Computed values

Compound & Space group & Case & Method & Remark & Result \\
\hline
rhombohedral In3Ga2P2Bi3 & R3m & - & DFT (PBEsol) & - & D(E) averaged from about 0.2 eV below to about 0.2 eV above EF 0.159 states/eV per atom \\
tetragonal PbB2Te4 & I422 & - & DFT (PBEsol) & - & density 6.669 g/cm3; average nearest-neighbor distance 2.422 Å; a-axis length 7.832 Å; unit-cell parameter c 6.002 Å; Te-site bond length averaged over the 2 nearest neighbours 2.272 Å \\
cubic molybdenum cobalt silicide MoCoSi & F-43m & - & SevenNet-l3i5 (machine-learned potential) & - & formation energy per atom -0.3 eV atom⁻¹ \\
Zr5SSe9 & P3m1 & -1% biaxial strain in the (0001) plane & PET-OMat-S+D3(BJ) (machine-learned potential) & - & strain energy 1.916 meV/atom; average in-plane stress (σxx + σyy)/2 (tensile > 0) -1.306 GPa \\
ZnHgGe2P3As & P1 & - & r2SCAN meta-GGA & - & mean atomic volume 22 Å3/atom \\
orthorhombic CaPdMn intermetallic & Imma & - & DFT (PBEsol) & not the ground state & formation energy per atom -0.2 eV atom⁻¹ \\
Co4Ge & C2/c & no spin & HSE06 hybrid DFT & doubtful: it includes the strain energy of another functional's geometry & energy relative to the ferromagnetically initialized state 954.2 meV per Co atom \\
orthorhombic Mn5In intermetallic & Cmmm & -2% [010] uniaxial strain & DFT (PBEsol) & - & maximum first-shell Mn–neighbour separation r_max 2.726 Å; ⟨ε⊥⟩ 0.711 % \\